DFT results

| formula | system | method | remark | result |
|---|---|---|---|---|
| hexagonal La2O3 | substitutional cobalt on the lanthanum site, charge -2, spin 1, about C1 symmetry, nucleus: La with 7 O at 2.38 to 2.76 Å, 4.78 Å from the atom with the most spin | HSE | - | spin-up minus spin-down electron count in the atom's Voronoi cell 0.002 electrons; d-orbital spin population in the atom's PAW sphere 0.001 electrons; f-orbital spin population in the atom's PAW sphere 0.001 electrons |
| Li-P codoped zincblende GaN with 12.5% and 12.5% of the cations replaced, respectively | no applied stress, one SQS realization with cell contents Ga36Li6P6N48 | GGA-PBEsol | not checked against measurements | a-axis lattice parameter 4.443 Å |
| SiH4* → SiH3* + H* on F-precovered, Si-terminated TaSi2(10-12) (19.6 F/nm²) | slab area 1.53 × 10⁻¹⁴ cm² per cell | RPBE//rev-vdW-DF2 | the layer has a lower arrangement that the search missed; the surface itself rearranges; may include a further rebuilding of the surface; only an estimate, as no saddle converged; a reactant or product has no intact minimum | E_TS relative to the gas-phase reactant 2.97 eV |
| monoclinic HfO2 | calcium-tungsten pair (Ca_Hf–W_Hf), charge -2, spin 1, about C1 symmetry, nucleus: Ca with 7 O at 2.20 to 2.42 Å, part of the defect, 3.29 Å from the atom with the most spin | HSE | the isotropic part lacks core polarization | principal ⁴³Ca hyperfine coupling smallest in magnitude -0.58 MHz; ⁴³Ca principal hyperfine constant A_2 (middle in magnitude) -0.62 MHz; ⁴³Ca principal hyperfine constant A_3 (largest in magnitude) -1.08 MHz |
| amorphous-phase AlF3 | ligand transfer F* + Zn(C2H5)2 → C2H5* + ZnF(C2H5), which hands C2H5 to a top Al atom (originally bonded to 5 F), periodic surface cell, 1.39 nm² in area | ωB97M-V//r²SCAN+rVV10 | r2SCAN+rVV10 missed its lab check on barriers; a lower path may exist; a more strongly bound state lies off this path; one site of one small amorphous model; the barrier may be largely the molecule's release from another site; the saddle may be that of another motion | overall barrier including desorption (largest rise from any state to a later one) 1.64 eV |
| clean β-Ga2O3(010) surface | surface Ga atom (bonded to 3 O, and to C of the adsorbate; 0.2 Å below the adsorbate-free surface's top heavy atom) beside reacted hexafluorobutadiene (split into F (on Ga) and C4F5 (on Ga and O)), adsorbate coverage of 0.73 per nm² | r²SCAN ΔSCF on r²SCAN+rVV10 geometries | its lab check passed, but had no case like this; the surface is metastable, as it has a lower form; its calibration, in a metal, may not carry over; other products may be lower | Ga 2p3/2 BE (vs. E_vac of the adsorbate-free surface, one-point calibration to experiment) 1122.78 eV |
| the reaction SiH4* → SiH3* + H* on Mo(110) precovered with 2.7 N(CH3)2 per nm² | 1.12 nm² cell | optB88-vdW//rev-vdW-DF2 | the same calculation in rev-vdW-DF2 missed its lab check on clean surfaces' barriers; an adsorbed state may be short-lived; it may split as it lands | E_TS − E_IS, with the adsorbed reactant as initial state 0.02 eV |
| clean W(110) surface | one impact of a neutral 5 eV H atom, incident at 90° to the surface plane, undeflected path 0.87 and 0.84 Å from W atoms at the top and 2.1 Å below it, respectively, target temperature 0 K, depth increasing inward from the highest host atom | r²SCAN molecular dynamics | one trajectory, not a mean; leaves out the loss to the electrons, which may be larger | substrate kinetic energy E_k at 81.6 fs 0.02 eV |
| the aqueous cleavage of the Si-O bond of Si(CH3)F2-OSiH3 (a cluster model of a low-k organosilicate) by HF with H3O⁺ | 3 further explicit waters, etchant at 1 mol/L, its parts already together, an alternative to the lowest path found, associative path | r²SCAN-D4/SMD//B3LYP-D4 | this method missed its lab check | Δ‡G at 25 °C (greatest increase from the reactants or any preceding local minimum) 65.2 kJ/mol |
| Si(100)-(2×1), with one Cl on each dimer atom | one impact of a neutral 25 eV Xe atom, incident along the normal, aimed at a point 0.1 Å from the highest Si atom, on a line that passes 0.75 Å from Cl 1.9 Å above the top and 0.10 Å from Si at the top, slab at 0 K, depths below the host's highest atom, negative above it | r²SCAN molecular dynamics | one trajectory, not a mean | substrate kinetic energy E_k at 1.3 fs 0.00 eV; substrate kinetic energy E_k at 11.6 fs 0.00 eV; substrate kinetic energy E_k at 22.3 fs 0.02 eV; substrate kinetic energy E_k at 33.4 fs 0.53 eV; substrate kinetic energy E_k at 43.4 fs 4.17 eV; substrate kinetic energy E_k at 46.2 fs 5.98 eV |
| tetragonal (P42/nmc) ZrO2 co-doped with Y on 3.12% and Gd on 3.12% of the cation sites, with compensating vacancies on 1.56% of the O sites | no applied stress, one SQS realization with cell contents Zr30YGdO63 | r²SCAN | the same calculation in r2SCAN+rVV10 missed its lab check | ⟨ε^S⟩, static relative permittivity 47.2; smallest principal component of the clamped static dielectric tensor 20.7; intermediate principal value of the clamped static dielectric tensor 58.8; largest principal static dielectric constant at fixed strain 62.2 |
| amorphous indium gallium zinc oxide with an atomic ratio of In:Ga:Zn = 2:3:1 | Ga atom (bonded to 4 O; 3.42 Å from the defect) at an O vacancy (charge +2; the missing O was bonded to 1 In, 2 Ga and 1 Zn; nearest metals In at 2.0 Å, Ga at 2.0 Å, Zn at 2.2 Å, Ga at 2.4 Å and Ga at 3.4 Å) | HSE06 on r²SCAN geometries | such values missed their lab check; a learned potential made the glass; includes a lasting rearrangement of the glass | ⁷¹Ga quadrupolar coupling constant C_Q 29.7 MHz |
| wurtzite ZnO with In on 8.33% of the cation sites and compensating vacancies on 4.17% of the cation sites | stress-free, one quasi-random Zn42In4O48 cell | r²SCAN | not checked against measurements | kt² 22.1 % |
| cleavage of the W–O bond by aqueous H2PO4⁻ in the WO2(OH)-OWO2OH cluster model of WO3 | 3 additional explicit water molecules, 1 M etchant, pathway in which the metal first binds the incoming group | PBE0-D3(BJ)/SMD//B3LYP-D4 | this method missed its lab check; the metal has fewer neighbors than in many solids, so may react far more easily than its film; the metal may hold too few waters; ωB97M-V's barriers on metals are below measured ones; forms with a further bridge, which can be much lower, were left out | Δ‡G at 25 °C (greatest increase from the reactants or any preceding local minimum) 52.4 kJ/mol; common logarithm of the transition-state theory (TST) rate per bond per second in 1 molar etchant at 25 °C 3.6 |
| amorphous gallium-zinc oxide (1:1 Ga:Zn) | Zn atom (bonded to 4 O; 3.40 Å from the defect) at an O vacancy (charge +2; the missing O was bonded to 1 Ga and 2 Zn; nearest metals Zn at 1.9 Å, Ga at 2.4 Å, Zn at 2.4 Å, Ga at 2.7 Å and Zn at 2.8 Å) | LAK on r²SCAN geometries | such values missed their lab check; a learned potential made the glass | ⁶⁷Zn quadrupolar coupling constant C_Q -18.9 MHz |
| amorphous indium gallium zinc oxide with an atomic ratio of In:Ga:Zn = 1:2:1 | O atom (bonded to 2 In and 1 Zn; 1.73 Å from the defect) at interstitial H (charge +1; as a hydroxyl; nearest metals Zn at 2.2 Å, Zn at 2.6 Å, Ga at 2.7 Å, Ga at 2.8 Å and In at 2.9 Å) | r²SCAN | such values missed their lab check; a learned potential made the glass | ¹⁷O NMR quadrupolar coupling parameter C_Q 4.85 MHz; quadrupolar asymmetry 0.63 |